Computed values

monoclinic In$_4$Sb$_2$Te$_9$ (space group C2/m) by mBEEF (remark: doubtful: it includes the strain energy of another functional's geometry) => E$_{mix}$ (ref. Sb$_2$Te$_3$ and In$_2$Te$_3$, both P$\bar{3}$m1) -21.91 meV atom⁻¹